First-principles data

CuAu2NbTe4 (P-42m) by DFT-r2SCAN => heat of formation -0.33 eV atom⁻¹
Ag2MgSiTe4 (Pmn2_1) by DFT-r2SCAN => heat of formation -0.34 eV atom⁻¹
Bi2Te3 (P63/mmc) by vdW-DF-cx => heat of formation -0.21 eV atom⁻¹ [lab value: Bi2Te3 (R-3m): formation enthalpy -77.4 kJ/mol (298 K)]
Ge2ON2 (Imm2) by DFT-HSE06 => heat of formation -0.56 eV atom⁻¹
Li3AuZnAlAs3 (C2221) by DFT-HSE06 => heat of formation -0.59 eV atom⁻¹
AlSnNbO6 (P4_2nm) by DFT-r2SCAN => heat of formation -2.64 eV atom⁻¹
PrSiS3 (P2_1/c) by r2SCAN+rVV10 => heat of formation -1.59 eV atom⁻¹
Os3Te2Se4 (Pbca) by r2SCAN+rVV10 => heat of formation -0.16 eV atom⁻¹
Sc4GaGe3O4 (P-42m) by DFT-r2SCAN => heat of formation -2.25 eV atom⁻¹
BePt4S5 (P-4m2) by DFT-r2SCAN => heat of formation -0.67 eV atom⁻¹
Hf2Co3InSn (R3m) by DFT-r2SCAN => heat of formation -0.32 eV atom⁻¹
CdAl2Te4 (R-3m) by HSE06+D3 => heat of formation -0.42 eV atom⁻¹
YTcRu (Ima2) by DFT-r2SCAN => heat of formation -0.25 eV atom⁻¹
Ar2CrF10 (R-3m) by r2SCAN+rVV10 => heat of formation -1.03 eV atom⁻¹
Ag2CuF8 (P2_1/c) by DFT-r2SCAN => heat of formation -1.36 eV atom⁻¹
Li3Se4 (P-1) by r2SCAN+rVV10 => heat of formation -0.83 eV atom⁻¹